Calculated properties

1. rhombohedral CsScS2 in #160: r2SCAN electron effective mass 0.64 m_e
2. Hg2Zn3Se3Te2 in Cm: Stillinger-Weber (force field) bulk modulus 62 GPa
3. orthorhombic MgHgZnTe3 in #44: PET-OMat-S (machine-learned potential) bulk modulus 36 GPa
4. tetragonal TaCuAl6 in #123: r2SCAN lattice constant a 3.885 Å, lattice constant c 8.065 Å